compound	case	functional	remark	2D density of O(film)···Ta(electrode) close contacts [per nm²]	minimum O(film)–Ta(electrode) interatomic distance d_min [Å]	average O(film)–Ta(electrode) bond length [Å]
capacitor at V = 0 (film: wurtzite ZnO (0001), both electrodes: TaC (111) with Ta termination)	8 cation planes thick, rock-salt TaC strained to fit the film, single domain, at the interface that the polarization points toward	r²SCAN+rVV10	not checked against measurements; an interface reacted; the film reconstructed here	33.3	2.20	2.21